DFT results

r2SCAN+SOC gives NbSiC2 (R3m) a theoretical band gap of 0.00 eV. r2SCAN+rVV10 predicts that HgSc2SeTe3 (P1) has a theoretical band gap of 1.22 eV. r²SCAN gives Hg3SSeTe (Cm) a theoretical band gap of 0.00 eV. HSEsol gives W6GeSi2 (P-62m) (on the lattice of Ti6GeSi2) a theoretical band gap of 0.00 eV.